Crystal & Symmetry & Theory & Remark & Result \\
\hline
germanium with an amorphous Al2Ba2O5 overlayer & - & DFT-r2SCAN & a learned potential made the glass; this method failed its lab check & insulator mass density ρ 4.263 g/cc; high-frequency dielectric constant of the insulator 2.956 \\
ZnTaO3 & No. 2 & r2SCAN with spin–orbit coupling & - & Seebeck coefficient S of the undoped material at 900 K -344 μV/K \\
CoPdP & No. 129 & DFT-r2SCAN & - & lowest bulk plasmon energy 20.15 eV; spectral extent of optical hyperbolicity 0.00 eV \\
Zn2FeRh3O8 & R-3m & r2SCAN with spin–orbit coupling & - & orbital moment μL of Fe for spins parallel to [−0.10 0.10 1] 0.025 Bohr magnetons; orbital moment μL of Rh for spins parallel to [−0.10 0.10 1] -0.004 Bohr magnetons; orbital moment μL of Fe with magnetisation parallel to [110] 0.015 Bohr magnetons \\